{"formula": "orthorhombic Ba3AlAs3", "sg": "Cmce, no. 64", "case": "V_As⁰ (next to 1 Al), 28-atom cell, μ_i = μ_i(pure element)", "xc": "DFT-PBE", "energy of formation [eV]": 2.97}
{"formula": "orthorhombic Mg3ZnO4", "sg": "Pmm2, no. 25", "case": "Cu_i⁰, biaxially strained by +0.75% in the (010) plane ({0001} in hexagonal notation), cell of 32 atoms, elemental reference states", "xc": "DFT-PBE", "remark": "doubtful: it includes the strain energy of another functional's geometry", "energy of formation [eV]": 4.78}